First-principles data

AM05 predicts that Mg2Cd3ZnO6 [C2/m] (remark: doubtful: it includes the strain energy of another functional's geometry) has an energy of mixing from Mg5ZnO6 and Cd5ZnO6 in the C2/m structure of 28.11 meV/atom. revPBE gives MgCd4ZnO6 [Cm] an energy of mixing from Mg5ZnO6 and Cd5ZnO6 in the C2/m structure of 24.05 meV/atom.